First-principles data

When InPtBa₂O₆ (Fm3̄m, no. 225) is calculated with DFT-r2SCAN, the dip position in the reflection spectrum is 600 nm and the reflectivity at the dip wavelength is 14 %.
When Sn₂Ga₄Sr₃ (C2/m, no. 12) is calculated with DFT-r2SCAN, the dip position in the reflection spectrum is 450 nm and the reflectivity at the dip wavelength is 43 %.
We ran DFT-r2SCAN on NbTiP₂ (P3̄m1, no. 164) and found that its dip position in the reflection spectrum is 470 nm and its reflectivity at the dip wavelength is 46 %.
When La4ZnAl3 (P4/mmm) is calculated with DFT-r2SCAN, the dip position in the reflection spectrum is 610 nm and the reflectivity at the dip wavelength is 56 %.
We ran DFT-r2SCAN on Sc5IrAg4 (P4/mmm) and found that its dip position in the reflection spectrum is 510 nm and its reflectivity at the dip wavelength is 32 %.
When Hf2BiAs (P63/mmc) is calculated with DFT-r2SCAN, the dip position in the reflection spectrum is 630 nm and the reflectivity at the dip wavelength is 42 %.
We ran DFT-r2SCAN on AgPd₃Sr₂As₄ (P4̄m2, no. 115) and found that its dip position in the reflection spectrum is 440 nm and its reflectivity at the dip wavelength is 21 %.
When MoPd2Pt (I4/mmm) is calculated with DFT-r2SCAN, the dip position in the reflection spectrum is 740 nm and the reflectivity at the dip wavelength is 64 %.
When Mo₂VO₆ (P4₂/mnm, no. 136) is calculated with r²SCAN+U, the dip position in the reflection spectrum is 550 nm and the reflectivity at the dip wavelength is 12 %.
When Ti₄GaC₂Bi (P6̄m2, no. 187) is calculated with DFT-r2SCAN, the dip position in the reflection spectrum is 470 nm and the reflectivity at the dip wavelength is 41 %.
When Pd₃Ca₂Ge₄Si (P4̄m2, no. 115) is calculated with DFT-r2SCAN, the dip position in the reflection spectrum is 480 nm and the reflectivity at the dip wavelength is 44 %.
When La6CuZn5 (Immm) is calculated with DFT-r2SCAN, the dip position in the reflection spectrum is 650 nm and the reflectivity at the dip wavelength is 57 %.
When CuPd₄La₂Si₃ (P4̄m2, no. 115) is calculated with DFT-r2SCAN, the dip position in the reflection spectrum is 580 nm and the reflectivity at the dip wavelength is 44 %.
We ran DFT-r2SCAN on Zn₂AgMn (Fm3̄m, no. 225) and found that its dip position in the reflection spectrum is 510 nm and its reflectivity at the dip wavelength is 36 %.
When SnZnPr (P6₃/mmc, no. 194) is calculated with DFT-r2SCAN, the dip position in the reflection spectrum is 560 nm and the reflectivity at the dip wavelength is 46 %.
When Au₆SrBa₂ (P6/mmm, no. 191) is calculated with DFT-r2SCAN, the dip position in the reflection spectrum is 420 nm and the reflectivity at the dip wavelength is 29 %.
We ran DFT-r2SCAN on Zn₄Ag₃Rh (P4/mmm, no. 123) and found that its dip position in the reflection spectrum is 470 nm and its reflectivity at the dip wavelength is 50 %.
When Rh2IrO6 (Pnnm) is calculated with DFT-r2SCAN, the dip position in the reflection spectrum is 560 nm and the reflectivity at the dip wavelength is 26 %.
We ran DFT-r2SCAN on RuSrGe₃ (I4mm, no. 107) and found that its dip position in the reflection spectrum is 440 nm and its reflectivity at the dip wavelength is 42 %.
We ran DFT-r2SCAN on Pa₂CH₂ (P3̄m1, no. 164) and found that its dip position in the reflection spectrum is 510 nm and its reflectivity at the dip wavelength is 36 %.
We ran DFT-r2SCAN on Zn₅Rh₂Mg₅ (C2/m, no. 12) and found that its dip position in the reflection spectrum is 700 nm and its reflectivity at the dip wavelength is 56 %.
We ran DFT-r2SCAN on SnZnMg₆ (P4/mmm, no. 123) and found that its dip position in the reflection spectrum is 610 nm and its reflectivity at the dip wavelength is 76 %.
When LiAcMgPt2 (I-4m2) is calculated with DFT-r2SCAN, the dip position in the reflection spectrum is 430 nm and the reflectivity at the dip wavelength is 42 %.
When Sc5RhAg4 (P4/mmm) is calculated with DFT-r2SCAN, the dip position in the reflection spectrum is 510 nm and the reflectivity at the dip wavelength is 31 %.